crystal, symmetry, functional, remark, total magnetic moment per atom [μB per atom]
FeMnPt3Ni intermetallic, P4mm, r2SCAN-L, not the ground state, 1.40